Simulation summary

[r2SCAN+SOC] Os₂B₃ [No. 194], osmium-site silver, 1/16 substitution (remark: doubtful: it includes the strain energy of another functional's geometry): substitution energy E_sub = 4.0 eV
[r2SCAN+rVV10] thortveitite-type In₂Si₂O₇, silicon-site gallium, 1/8 substitution: substitution energy E_sub = 6.0 eV